DFT results

cubic Sc2O3, (Al_{Sc} + N_{O}) complex; r2SCAN; lowest energy found relative to the nearest pair (charge -1, 3.87 Å apart) -0.12 eV; lowest energy found relative to the nearest pair (charge -1, 4.0 Å apart) -0.17 eV; lowest energy found relative to the nearest pair (charge -1, 4.41 Å apart) -0.16 eV